Calculated properties

HSE06 on r²SCAN geometries run on amorphous In-Ga-Zn oxide (In:Ga:Zn = 4:1:1), O atom (bonded to 3 In; 3.79 Å from the defect) at an O vacancy holding one H (charge +1; as H on metal; the missing O was bonded to 3 In; nearest metals In at 2.1 Å, In at 2.2 Å, In at 2.9 Å, In at 3.7 Å and In at 3.7 Å) (remark: such values missed their lab check; a learned potential made the glass) finished: ¹⁷O quadrupolar coupling constant C_Q = 5.75 MHz
r2SCAN meta-GGA run on amorphous In-Ga-Zn oxide (In:Ga:Zn = 2:1:2), O atom (bonded to 2 In, 1 Ga and 1 Zn; 2.85 Å from the defect) at an O vacancy with one H 2.3 Å away (charge -1; as H on metal; the missing O was bonded to 2 In and 1 Zn; the metals nearest to the vacant site are In at 1.6 Å, In at 1.8 Å, Zn at 2.3 Å, Zn at 2.8 Å and Zn at 3.3 Å) (remark: not checked against measurements; a learned potential made the glass; metals trap two of the electrons, and in HSE06 such forms are almost never as stable as charge +1; without the cell's charged background, about 0.2 eV higher per unit of positive charge; with the core hole its sign may differ) finished: O 1s binding energy shift in the initial-state approximation, relative to the O mean in the pristine film = 0.12 eV, initial-state chemical shift of the O 1s XPS binding energy from the same atom's defect-free value = 0.07 eV
transition-state theory on HSE06-D3(BJ)//r²SCAN+rVV10 run on (101) face of α-cristobalite (SiO2) bearing 4.9 single silanols (≡Si–OH) per square nanometre, reaction O-TiBr3* + H2O → O-TiBr2(OH)* + HBr (co-reactant's ligand exchange; following O-H* + TiBr4 → O-TiBr3* + HBr; the grafted Ti is bonded to one O of the surface), cell area 1.63 nm² (remark: r2SCAN+rVV10 missed its lab check on barriers; the products lie above the transition state) finished: log10 of the number of barrier crossings per second per free site from the gas at 1 Torr and 200 °C = 1.8, log10 of the number of barrier crossings per second per free site from the gas at 1 Torr and 300 °C = 1.5, log10 of the number of barrier crossings per second per free site from the gas at 1 Torr and 400 °C = 1.4, common logarithm of the rate coefficient in s⁻¹ for reaction from the adsorbed state at T = 100 °C = 1.5, common logarithm of the rate coefficient in s⁻¹ for reaction from the adsorbed state at T = 200 °C = 3.7, common logarithm of the rate coefficient in s⁻¹ for reaction from the adsorbed state at T = 300 °C = 5.1
PBE0-D3(BJ) on r²SCAN+rVV10 geometries run on Zr2Al2O7 with an amorphous structure, reaction Zr-O + HBr → Zr-Br + H-O of one molecule with one Zr-O bond, a single bond of length 2.03 Å selected for low TS energy, target Zr bound to 7 O, departing O bound to 1 Al plus 2 Zr at 104° and 129° from the bond (remark: a learned potential made the glass) finished: calculated E_LUMO − E_HOMO at Γ for the starting cell without the molecule = 5.81 eV
HSE06 hybrid DFT run on pseudomorphic Al0.25Ga0.75N/GaN(0001), N atom (bonded to 4 Ga at 1.89 to 1.99 Å; 3.2 Å from the defect's centre; 1.6 Å into the GaN from the interface at the Ga face (0001) of GaN) at an N vacancy with added H (charge +2; 1.4 Å into the GaN from the interface at the Ga face (0001) of GaN) in a stack (remark: one small model of the interface; the alloy is an ordered stand-in; the passivant doesn't stay bonded at the defect) finished: q_IAO(N) in the ground state = -0.84 e
r2SCAN meta-GGA run on Tl-substituted 3C-SiC (F-43m, 1.56% of the C sublattice, dopant concentration 7.6×10²⁰ cm⁻³), periodic dopants in charge state q = 0, undoped lattice parameters from r2SCAN, w/o SOC (remark: not checked against measurements; its carriers are neither clearly free nor bound) finished: doping-induced energy shift of the lowest VBM sublevel, majority spin = -0.116 eV, spectral weight of the lowest component of the split valence band maximum in the majority-spin channel = 88 %, ΔE_VBM (doped − undoped, 2nd-lowest sublevel, maj. spin) = 1.597 eV, VBM spectral weight in the second lowest of its split levels (majority spin) = 8 %
HSE06 on r²SCAN+rVV10 geometries run on polar orthorhombic Hf0.5Zr0.5O2 (space group 29) with cation-site Mg at 6.25% and compensating O vacancies on 3.12% of the O sublattice, (111) film, in-plane biaxial strain -2%, a single quasi-random Hf15Zr15Mg2O62 configuration, best (lowest) unconstrained path found for reversing P in 32 f.u. (remark: not checked against measurements) finished: barrier height for polarization switching = 13.8 meV per formula unit
HSE06 hybrid DFT run on ordered AlSb0.75As0.25 (P-43m), F_Sb defect, ordered alloy (remark: spin-orbit coupling matters here, and is left out) finished: (0/2+) thermodynamic transition level above the valence band edge = 0.33 eV, (0/2+) thermodynamic transition level below the conduction band edge = 1.09 eV
r²SCAN on r²SCAN+rVV10 geometries run on bare, unpassivated (10-10) GaN, O atom (bonded to H and C; donating an H bond to N) of intact adsorbed acetylacetone (enol), adsorbed at an areal density of 1.01/nm² (remark: at best metastable, as a reacted form is lower) finished: net Bader charge of the oxygen atom in the ground state = -1.24 e, Bader charge of O with the core hole (hole charge included) = -0.74 e, Bader electrons gained by the adsorbate upon core-hole creation (overestimates the charge transfer) = 0.32
r²SCAN ΔSCF run on beta-Ga2O3 (C2/m), Mg on Ga's site next to Si on Ga's site, charge 0, on the Ga site with 6 O at 1.94 to 2.07 Å and the Ga site with 4 O at 1.84 to 1.87 Å, atom: Si with 4 O at 1.63 to 1.67 Å, part of the defect (remark: such values missed their lab check; the frozen core may make Si's shifts 10 to 20% too large) finished: Si 2p binding energy minus that of silicon substituting for gallium in charge state +1 = -0.39 eV, Si 2p initial-state CLS vs. Si_Ga (q = +1) = -0.42 eV, final-state contribution to the Si 2p core-level shift relative to Si on the Ga site in charge state +1 = 0.03 eV
HSE06 on r²SCAN geometries run on amorphous In-Ga-Zn-O (In:Ga:Zn = 2:1:1), Ga atom (neighbours O at 1.79, 1.86, 1.87 and 1.92 Å; nearest metal In at 3.02 Å; 3.35 Å from the defect) at interstitial H (charge +1; as a hydroxyl; nearest metals Ga at 2.4 Å, Ga at 2.6 Å, Ga at 2.8 Å, In at 3.1 Å and Zn at 3.1 Å) (remark: such values missed their lab check; a learned potential made the glass) finished: ⁷¹Ga quadrupole coupling C_Q (eQV_zz/h) = -16.4 MHz, ηQ = 0.74
ωB97M-V/SMD//B3LYP-D4 run on cleavage of the Ge-H bond of Ge(SiH3)3-H (a cluster model of SiGe) by HF2⁻ with NH4⁺ in aqueous solution, direct reaction with 1 M pre-associated etchant without forming an adduct, 3 extra explicit solvent waters (remark: this method missed its lab check; the change with temperature is unreliable; ωB97M-V's barriers for Ge and SiGe are far above those from measured etch rates) finished: largest free energy barrier at 80 °C measured from the reactants or any preceding minimum = 144.4 kJ/mol, log10 of the Eyring rate constant per bond (s⁻¹) at 80 °C and 1 M preassociated etchant = -8.5
harmonic transition-state theory on rev-vdW-DF2 run on reaction Rh(EtCp)(chd)* → Rh(cyclo[C(CHCH3)CHCHCHCH])(chd)* + H* on Rh(211) precovered with 1.1 (EtCp) per nm², 1.78 nm² cell, chd: 1,3-cyclohexadiene (remark: this method missed its lab check on clean surfaces' barriers; an adsorbate's ring lies on the surface, and has nearly left its metal; DFT didn't follow the whole path; may be too fast, as any rise to the separated fragments isn't counted) finished: log10(k1/s⁻¹), forward step, T = 200 °C = 7.6, log10(k1/s⁻¹), forward step, T = 300 °C = 8.6, log10(k1/s⁻¹), forward step, T = 400 °C = 9.4
ωB97M-V/SMD//B3LYP-D4 run on H3PO4-assisted hydrolysis of the Si–O bond in the SiO2 cluster model Si(OH)3-OSi(OSiH3)3 in aqueous solution, 3 additional explicit H₂O, etchant at 1 mol L⁻¹, associative reaction path (remark: this method missed its lab check) finished: largest free energy barrier at 25 °C measured from the reactants or any preceding minimum = 68.1 kJ/mol, per-bond log10 TST rate (rate in s⁻¹) for 1 M etchant at T = 25 °C = 0.9, per-bond log_10(k_TST/L mol⁻¹ s⁻¹) at 25 °C in the dilute limit = 0.9
a mean-field microkinetic model on RPBE//rev-vdW-DF2 (worse than guessing on published processes) run on three-step thermal ALD of Al3Ti with Ti(CH3)Cl3, AlCl3 and H2 pulses, in that order, on Al-terminated Al3Ti(110), doses: 10 Pa for 2 s then 100 Pa for 10 s then 100 Pa for 10 s, with 5 s purges (remark: this model missed its lab check; growth from the precursor alone may be false; the model has no sink for the precursor's carbon, so any that stays limits growth; saturation is unsure, as dense layers rebuild the surface; no growth of Al3Ti, with solid TiC favoured; that may be false, as this functional puts deposition too far uphill; not yet steady) finished: net growth per cycle (GPC) of Al at 100 °C = 0.029 atoms/nm², net growth per cycle (GPC) of Ti at 100 °C = 0.014 atoms/nm²
r2SCAN meta-GGA run on amorphous In-Ga-Zn-O (In:Ga:Zn = 3:2:1), O atom (bonded to 1 In and 2 Ga at 1.84 to 2.24 Å), no defects, quench #6 (remark: such values missed their lab check; a learned potential made the glass) finished: ¹⁷O quadrupolar coupling constant C_Q = 5.04 MHz, ηQ = 0.18